r²SCAN predicts that the oxygen-sulfur pair (Oᵢ–S_C) in 4H-silicon carbide (polytype 4H, defect charge 0, C position with 4-fold Si coordination at 1.89 Å) (remark: such values missed their lab check; the frozen core may make Si's shifts 10 to 20% too large) has an initial-state contribution to the Si 2p XPS binding-energy shift from the pristine crystal, averaged over 2 atoms 1.7 Å from the defect centre of 0.38 eV, a defect-induced change in the 2p binding energy of one silicon atom 2.7 Å from the center of the defect (initial-state model, relative to the perfect crystal) of -0.11 eV, an initial-state Si 2p ΔBE referenced to the defect-free host (1 atom, distance to defect center 2.8 Å, algebraic minimum over 2 nonequivalent sites at that distance) of 0.23 eV, an initial-state chemical shift of the silicon 2p binding energy, referenced to the perfect lattice, for the atom with the higher value of 2 distinct kinds lying 2.8 Å from the centre of the defect of 0.64 eV, a defect-induced change in the 2p binding energy of one silicon atom 2.9 Å from the center of the defect (initial-state model, relative to the perfect crystal) of 0.50 eV and an initial-state contribution to the Si 2p XPS binding-energy shift from the pristine crystal, averaged over 2 atoms 3.7 Å from the defect centre of -0.03 eV.